Computed values

BeCd2Se3 (P3m1) / DFT-LDA / reciprocal of the direction-averaged inverse hole effective mass 0.240 m0
Au4 Br3 I1 Se4 (#1) / HLE16 (remark: doubtful) / reciprocal of the direction-averaged inverse hole effective mass 2.174 m0
Ba1 Ca1 Hg1 Sb2 (#36) / r2SCAN meta-GGA / reciprocal of the direction-averaged inverse hole effective mass 0.170 m0
ordered Ga0.2Al0.8N (#71) / SCAN / reciprocal of the direction-averaged inverse hole effective mass 0.659 m0
Ag1 Al1 F6 In2 (#225) / r2SCAN meta-GGA / reciprocal of the direction-averaged inverse hole effective mass 1.954 m0 / frequency of the highest optical mode at Γ in the computed cell 562.8 cm^-1
Cd3 Mg1 S1 Se1 Te2 (#6) / HLE16 / reciprocal of the direction-averaged inverse hole effective mass 0.479 m0
Cl4 Cu2 Zn1 (#111) / revTPSS / reciprocal of the direction-averaged inverse hole effective mass 1.917 m0
Lu1 O8 Sc1 Ta2 (#3) / DFT-LDA (remark: doubtful) / reciprocal of the direction-averaged inverse hole effective mass 2.123 m0
Br2 Cl2 Cs2 Pt1 (#25) / TPSS (remark: doubtful) / reciprocal of the direction-averaged inverse hole effective mass 5.002 m0
In1 S1 Sb1 Se2 (#156) / MVS / reciprocal of the direction-averaged inverse hole effective mass 0.633 m0
B2 Hf1 O6 Pb1 (#148) / r²SCAN+rVV10 / reciprocal of the direction-averaged inverse hole effective mass 1.606 m0
CsRbHgGeSe4 (I-4) / HLE17 / reciprocal of the direction-averaged inverse hole effective mass 1.487 m0
Cd3Al2GaSb3Te3 (Cm) / DFT (PBEsol) / reciprocal of the direction-averaged inverse hole effective mass 0.116 m0 / modulus of rigidity (Hill average) 21.14 GPa / aggregate Young's modulus Y (VRH) 55.08 GPa / frequency of the highest optical mode at Γ in the computed cell 296.3 cm^-1 / energy relative to the composition-weighted average of CdAlSbTe and CdGaSbTe in their R3m forms 0.966 meV/atom / νH 0.303
Ca4 Se5 Sr2 Te1 (#5) / MS0 / reciprocal of the direction-averaged inverse hole effective mass 0.470 m0 / energy relative to the composition-weighted average of SrCa2Te3 and SrCa2Se3 in their Immm forms 14.04 meV/atom
As1 In3 S2 Se4 (#8) / r²SCAN+D3(BJ) (remark: doubtful) / reciprocal of the direction-averaged inverse hole effective mass 0.597 m0
Sr2ZnO2I2 (C2/m) / AM05 / reciprocal of the direction-averaged inverse hole effective mass 0.970 m0
Br3 Zn1 (#5) / DFT-LDA / reciprocal of the direction-averaged inverse hole effective mass 1.841 m0
Ag1 Cs1 Rb1 Sb1 (#40) / r2SCAN meta-GGA (remark: doubtful) / reciprocal of the direction-averaged inverse hole effective mass 2.056 m0
Ag2 Ge1 S2 Te2 Zn1 (#42) / HSE06 hybrid DFT (remark: doubtful: the gap is so narrow that the bands may be inverted) / reciprocal of the direction-averaged inverse hole effective mass 0.463 m0
Na2SiSeO6 (R3) / DFT-LDA (remark: doubtful) / reciprocal of the direction-averaged inverse hole effective mass 6.711 m0
Ca1 I1 O6 Tl1 (#149) / PBEsol+D3 (remark: doubtful) / reciprocal of the direction-averaged inverse hole effective mass 5.001 m0
Al1 Ga1 S3 (#9) / LDA+SOC / reciprocal of the direction-averaged inverse hole effective mass 1.376 m0
NaHSe (Amm2) / rev-vdW-DF2 / reciprocal of the direction-averaged inverse hole effective mass 0.834 m0
Cd4Al2AsPN8 (Pm) / mBJ (remark: doubtful) / reciprocal of the direction-averaged inverse hole effective mass 1.651 m0
SnGeHgO2Cl2 (Cm) / DFT (PBEsol) / reciprocal of the direction-averaged inverse hole effective mass 1.266 m0
Nb1 Rb3 Se3 Te1 (#160) / vdW-DF3-opt2 / reciprocal of the direction-averaged inverse hole effective mass 1.900 m0
LaIn2BiTe2S2 (P2/m) / r2SCAN meta-GGA (remark: doubtful: the gap is so narrow that the bands may be inverted) / reciprocal of the direction-averaged inverse hole effective mass 0.075 m0
CsAuClF2 (C2/m) / MGGAC (remark: doubtful) / reciprocal of the direction-averaged inverse hole effective mass 4.768 m0
K2 Pt1 S2 (#36) / DFT (PBEsol) (remark: doubtful) / reciprocal of the direction-averaged inverse hole effective mass 1.838 m0
As1 S2 Y1 (#8) / DFT-LDA / reciprocal of the direction-averaged inverse hole effective mass 0.987 m0
Al2 Li1 Nb1 O6 (#146) / optB86b-vdW / reciprocal of the direction-averaged inverse hole effective mass 2.270 m0
Cu2AgC3N3S3 (Cm) / r2SCAN meta-GGA / reciprocal of the direction-averaged inverse hole effective mass 0.753 m0 / frequency of the highest optical mode at Γ in the computed cell 2202 cm^-1 / energy relative to the composition-weighted average of CuCNS and AgCNS in their R3m forms 2.604 meV/atom